A top Fe atom (originally bonded to 5 Cl) carrying 1 py (py = pyridine) on FeCl2(10-14) (surface unit cell of 1.50 nm²) was studied in r²SCAN+rVV10, where its net Bader charge on the Fe atom equals 1.34 e, its total ligand charge by Bader partitioning equals 0.10 e, its Δz of the Fe atom (positive outward) equals 0.34 Å, its shortest Fe–surface bond length equals 2.38 Å and its number of surface bonds retained by the Fe atom equals 5. Fe on Zn's site in MgZnO2 (Pmc21) (an ordered alloy) was studied in DFT-r2SCAN, where its Q_Bader(Fe), q = +1 equals 1.75 e and its Q_Bader(Fe), q = 0 equals 1.33 e.